Simulation summary

As4 Ga6 In1 P3 (space group R3m, #160) by LDA → calculated largest energy gap near the Fermi level 0.395 eV, calculated occupied-unoccupied gap 0.395 eV
ordered W0.8Mo0.2S1.2Te0.8, freestanding sheet by HSE → calculated largest energy gap near the Fermi level 1.794 eV, calculated occupied-unoccupied gap 1.794 eV
Ba2 Cu2 S1 Se2 (space group C2/m, #12), Se_S⁰ center, supercell of 28 atoms by PBEsol+D3(BJ) → calculated largest energy gap near the Fermi level 1.049 eV, calculated occupied-unoccupied gap 1.049 eV
Bi1 Hf2 Na1 O6 (space group R3, #146), H_i⁰ center, supercell of 40 atoms by HSE → calculated largest energy gap near the Fermi level 2.354 eV, calculated occupied-unoccupied gap 1.259 eV, total spin moment m_s of the cell 1 μB, maximum atom-resolved spin moment 0.226 μB
Cd1 Mg2 Te3 (space group Cc, #9) by HSE → calculated largest energy gap near the Fermi level 2.647 eV, calculated occupied-unoccupied gap 2.647 eV
As4 In7 P3 (space group R3, #146), Ge_As center (site 2 of 2), 1 out of 8 by TM → calculated largest energy gap near the Fermi level 0.206 eV, calculated occupied-unoccupied gap 0.000 eV
Co1 Cr1 Mg1 S4 (space group Imma, #74), Al_Cr center, 1 out of 4 by r²SCAN → calculated largest energy gap near the Fermi level 1.057 eV, calculated occupied-unoccupied gap 1.057 eV
Al1 H6 I1 O4 (space group C2/c, #15), Hg_Al center, 1 out of 4 by DD-PBE0 → calculated largest energy gap near the Fermi level 4.403 eV, calculated occupied-unoccupied gap 1.998 eV, total spin moment m_s of the cell 1 μB, maximum atom-resolved spin moment 0.293 μB